First-principles data

| Crystal | Symmetry | Theory | Remark | BaO–SrO mixing energy (Fm3̄m endmembers as reference) [meV atom⁻¹] |
|---|---|---|---|---|
| tetragonal BaSrO₂ | P4/mmm, No. 123 | RPA@r²SCAN | doubtful: the cell and its end members may not have kept one structure | 51.81 |
| cubic BaSr₃O₄ | Pm3̄m, No. 221 | rigid-ion Morse (force field) | - | 31.22 |